Relaxed structures from a DFT study of these cases:
- the reaction YI* + F* + HI(g) → YI2* + HF(g) at a top Y atom (originally bonded to 3 O and 3 F) on fluorinated bixbyite Y2O3(111), with 3.1 F per nm²
- the reaction YI2* + F* → Y vacancy + YFI2(g) at a top Y atom (originally bonded to 3 O and 3 F) on fluorinated bixbyite Y2O3(111), with 3.1 F per nm²
- the reaction Y* + 3 F* → Y vacancy + YF3(g) at a top Y atom (originally bonded to 3 O and 3 F) on fluorinated bixbyite Y2O3(111), with 3.1 F per nm²
- the reaction Y* + 3 F* + 2 HI(g) → Y vacancy + YFI2(g) + 2 HF(g) at a top Y atom (originally bonded to 3 O and 3 F) on fluorinated bixbyite Y2O3(111), with 3.1 F per nm²
- the reaction YI* + F* + SiI4(g) → YI2* + SiFI3(g) at a top Y atom (originally bonded to 3 O and 3 F) on fluorinated bixbyite Y2O3(111), with 3.1 F per nm²
- the reaction Y* + 3 F* + 2 SiI4(g) → Y vacancy + YFI2(g) + 2 SiFI3(g) at a top Y atom (originally bonded to 3 O and 3 F) on fluorinated bixbyite Y2O3(111), with 3.1 F per nm²
- a top Y atom (originally bonded to 3 O and 3 F) carrying 1 I (the surface has 1 F fewer) on fluorinated bixbyite Y2O3(111), with 3.1 F per nm²
- a top Y atom (originally bonded to 3 O and 3 F) carrying 2 I (the surface has 2 F fewer) on fluorinated bixbyite Y2O3(111), with 3.1 F per nm²

They can include metastable forms and reference structures, such as a clean host or a free molecule. Learned potentials proposed many of the starting structures, and made any amorphous part.

A slab (10 F, 2 I, 66 O and 48 Y atoms), relaxed in r2SCAN+rVV10 with the first 43 atoms held:
126
Lattice="14.9658 0 0 -7.4829 12.9608 0 0 0 27.5" pbc="T T F"
F 4.047 0.017 6.001
F 12.923 3.493 6
F 5.474 9.456 6.006
F 0.049 6.609 6.212
F -1.782 9.61 6.212
F 1.732 9.696 6.212
O 3.622 6.319 6.573
O -3.82 6.661 6.574
O 0.197 12.935 6.573
O 10.936 0.109 6.799
O 9.258 3.16 6.781
O 2.113 3.43 6.799
O 5.593 3.358 6.781
O 7.597 6.435 6.781
O 9.4 9.412 6.8
Y -1.973 5.538 7.064
Y 3.67 8.479 7.064
Y -1.698 11.896 7.064
Y 3.773 2.04 7.223
Y 7.346 2.067 7.154
Y 11.31 2.242 7.223
Y 9.499 5.325 7.154
Y 5.602 5.561 7.154
Y 7.366 8.671 7.223
Y 0 8.637 7.348
Y 1.765 5.469 7.401
Y -3.626 8.694 7.401
Y 1.86 11.75 7.401
Y 0.272 2.369 7.498
Y -5.563 11.536 7.499
Y 5.291 12.004 7.497
O 1.866 0.789 7.745
O 13.347 1.215 7.743
O 7.237 10.947 7.746
O 5.519 0.789 8.097
O 11.52 4.381 8.097
O -0.263 4.499 8.07
O 5.409 7.783 8.095
O 3.713 10.479 8.072
O -3.451 10.934 8.072
O -1.658 7.551 8.281
O 1.77 7.746 8.28
O -0.112 10.617 8.281
O 7.58 2.312 9.294
O 5.702 5.234 9.29
O 9.171 5.406 9.294
O 11.046 1.936 9.468
O 3.642 2.423 9.463
O 7.765 8.587 9.459
O 2.034 5.15 9.619
O -4.035 8.615 9.614
O 2 12.149 9.616
O 0.244 2.134 9.722
O -5.755 11.673 9.725
O 5.506 12.106 9.723
Y 2.111 0.932 10.103
Y 13.103 1.354 10.117
Y 7.233 10.658 10.098
Y 5.626 1.335 10.188
Y 10.987 4.205 10.184
Y 5.831 7.404 10.175
Y 0.003 4.316 10.304
Y 7.486 4.317 10.329
Y -3.739 10.788 10.299
Y 3.739 10.807 10.302
Y 9.137 1.223 10.45
Y 3.978 4.434 10.439
Y 1.874 7.293 10.515
Y 9.338 7.305 10.454
Y -2.106 7.686 10.512
Y 0.234 10.938 10.509
O -0.233 6.471 10.893
O 1.993 9.526 10.891
O -1.746 9.912 10.875
O 4.014 0.017 11
O 12.932 3.468 10.99
O 5.477 9.453 10.958
O 7.193 0.053 11.164
O 11.315 6.205 11.167
O 3.931 6.697 11.153
O 5.799 3.23 11.356
O 9.267 3.399 11.361
O 7.39 6.325 11.361
O 13.223 0.859 12.424
O 1.617 1.119 12.37
O 7.575 10.987 12.36
O 9.52 0.849 12.543
O 0.261 4.09 12.53
O 3.484 4.289 12.531
O 9.467 7.849 12.539
O -4.04 10.637 12.506
O 3.819 11.144 12.531
O 1.62 7.476 12.822
O -1.833 7.818 12.837
O 0.203 10.64 12.821
Y -0.214 6.245 13.13
Y 2.181 9.655 13.127
Y -1.951 10.019 13.112
Y -1.822 3.202 13.204
Y 5.62 9.756 13.17
Y -3.851 12.896 13.213
Y -7.434 12.928 13.296
Y 3.65 6.416 13.39
Y -3.753 6.609 13.399
Y 0.086 12.905 13.397
Y 2.024 3.132 13.526
Y 9.329 3.081 13.513
Y 5.483 3.33 13.508
Y 7.639 6.551 13.513
Y 11.252 0.174 13.559
Y 9.187 9.702 13.565
O -2.094 5.227 13.802
O 3.999 8.532 13.795
O -1.937 12.144 13.823
O 7.349 2.182 13.887
O 9.4 5.278 13.88
O 5.708 5.5 13.881
O 3.854 1.972 13.999
O 11.306 2.343 14.012
O 7.296 8.634 14.018
F -5.63 11.949 14.384
F 1.937 5.266 14.502
F 1.964 11.994 14.521
F -3.942 8.689 14.569
I 5.696 11.676 15.644
I -0.011 2.192 15.662

A molecule (1 F, 2 I and 1 Y atoms), relaxed in r2SCAN+rVV10:
4
pbc="F F F"
Y 0.017 -0.176 -0.007
F 0.254 -2.113 -0.091
I 0.373 1.098 2.493
I -0.644 1.191 -2.394
